Simulation summary

According to r²SCAN, tetragonal Mn₄Pt₁₅Sn (P4/mmm, No. 123) has an electronic density of states at the Fermi level N(EF) of 0.69 per eV per atom.
At the r²SCAN level, rhombohedral Ce₄CO₃ (R3̄m, No. 166) shows an electronic density of states at the Fermi level N(EF) of 0.65 per eV per atom.
At the r²SCAN level, monoclinic La₈PdCu₂ (C2/m, No. 12) shows an electronic density of states at the Fermi level N(EF) of 0.88 per eV per atom.
According to r²SCAN, MnPt (P4/mmm) has an electronic density of states at the Fermi level N(EF) of 0.088 per eV per atom.
At the r²SCAN level, tetragonal MgMnIr₂ (P4/mmm, No. 123) shows an electronic density of states at the Fermi level N(EF) of 0.42 per eV per atom.
At the r²SCAN level, La2Zr3Ge4 (P21/c) shows an electronic density of states at the Fermi level N(EF) of 0.61 per eV per atom.
According to r²SCAN, MgFePt2 (P4/mmm) has an electronic density of states at the Fermi level N(EF) of 0.24 per eV per atom.
According to r²SCAN, orthorhombic Sc₄GaSbO (Cmcm, No. 63) has an electronic density of states at the Fermi level N(EF) of 0.57 per eV per atom.